Computed values

At the HSE06 on r2SCAN geometries level, 90° Shockley partial dislocation with an H interstitial in C (No. 227) (Burgers vector 1/6⟨112⟩, line along ⟨110⟩, glide plane (111), core structure: glide set, with the double-period reconstruction, one defect per 10.1 Å of line) (remark: not checked against measurements) shows a most stable charge state at the dislocation core with the Fermi level at mid-gap of 0.00 e, an equilibrium charge state q in the bulk for EF = E_VBM + Eg/2 of 0.00 e, a (+1/0) transition level above the bulk valence band maximum for the defect at the dislocation core of 0.93 eV, a (0/-1) transition level above the bulk valence band maximum for the defect at the dislocation core of 3.42 eV, a charge transition level ε(+1/0) in the bulk, relative to the VBM of 1.55 eV and a charge transition level ε(0/-1) in the bulk, relative to the VBM of 3.97 eV. According to HSE06 on r2SCAN geometries, Ta on Si's site at the 90° Shockley partial in Si (Fd-3m) (Burgers vector 1/6⟨112⟩, line along ⟨110⟩, glide plane (111), core structure: glide set, with the double-period reconstruction, one defect per 15.4 Å of line) (remark: not checked against measurements) has a most stable charge state at the dislocation core with the Fermi level at mid-gap of 0.00 e, an equilibrium charge state q in the bulk for EF = E_VBM + Eg/2 of 0.00 e, a (+1/0) transition level above the bulk valence band maximum for the defect at the dislocation core of 0.34 eV, a (0/-1) transition level above the bulk valence band maximum for the defect at the dislocation core of 0.79 eV, a charge transition level ε(+1/0) in the bulk, relative to the VBM of 0.36 eV and a charge transition level ε(0/-1) in the bulk, relative to the VBM of 0.81 eV. At the HSE06 on r2SCAN geometries level, an extra Ga atom in amorphous La2O3 (Fermi level at mid-gap) (remark: not checked against measurements; a learned potential made the glass; this method may prefer other sites) shows a most stable charge state of 3 e. At the HSE06 on r2SCAN geometries level, Ni_i at the core of the undissociated screw dislocation in GaP (No. 216) (Burgers vector 1/2⟨110⟩, line along ⟨110⟩, core structure: glide set, reconstructed with a double period, one defect per 15.4 Å of line) (remark: not checked against measurements) shows a most stable charge state at the dislocation core with the Fermi level at mid-gap of 0.00 e, an equilibrium charge state q in the bulk for EF = E_VBM + Eg/2 of 0.00 e, a (0/-2) transition level above the bulk valence band maximum for the defect at the dislocation core of 1.60 eV and a charge transition level ε(+1/0) in the bulk, relative to the VBM of 0.70 eV. At the HSE06 on r2SCAN geometries level, O on C's site at the C core of the Frank partial of vacancy type in SiC (P63mc) (4H polytype, Burgers vector 1/4[0001], line along ⟨11-20⟩, fault plane (0001), lowest core structure found, one defect per 12.3 Å of line) (remark: not checked against measurements) shows a most stable charge state at the dislocation core with the Fermi level at mid-gap of 1 e, an equilibrium charge state q in the bulk for EF = E_VBM + Eg/2 of 2 e, a (+1/0) transition level above the bulk valence band maximum for the defect at the dislocation core of 1.60 eV, a charge transition level ε(+2/+1) in the bulk, relative to the VBM of 2.12 eV and a charge transition level ε(+1/0) in the bulk, relative to the VBM of 2.33 eV. According to HSE06 on r2SCAN geometries, Co dopant at an Ge lattice site, 1/2⟨110⟩{001} Lomer edge dislocation, in Ge (No. 227) (Burgers vector 1/2⟨110⟩, line along ⟨110⟩, glide plane (001), core structure: 5/7 ring, one defect per 16.1 Å of line) (remark: not checked against measurements; an electronic state is unsure; the crystal between the cell's cores is strongly sheared) has a lowest-formation-energy charge state in the dislocation core, EF − EV = 12% of Eg of -1 e, a stable q (bulk site, EF 12% of the way from VBM to CBM) of 0.00 e, a charge transition level ε(0/-1) in the bulk, relative to the VBM of 0.11 eV and a charge transition level ε(-1/-2) in the bulk, relative to the VBM of 0.25 eV. At the DFT (r2SCAN) level, one excess Rh atom in amorphous Si-rich silicon nitride (SiN) hydrogenated to 13 at.% H (Fermi level at mid-gap) (remark: not checked against measurements; the glass is a bond-switching model; no lower charge was tried) shows a most stable charge state of -1 e. At the r2SCAN+rVV10 on r2SCAN geometries level, an additional lanthanum atom in the amorphous Ta3N5 matrix (Fermi level at mid-gap) (remark: not checked against measurements; a learned potential made the glass) shows a most stable charge state of 3 e. According to DFT (r2SCAN), an extra Fe atom in amorphous HfO2 (Fermi level at mid-gap) (remark: not checked against measurements; a learned potential made the glass) has a most stable charge state of 2 e. At the r2SCAN+rVV10 on r2SCAN geometries level, Pt_i in a-SiCN:H ([H] = 39 at.%) (Fermi level at mid-gap) (remark: not checked against measurements; the glass is a bond-switching model) shows a most stable charge state of 0.00 e.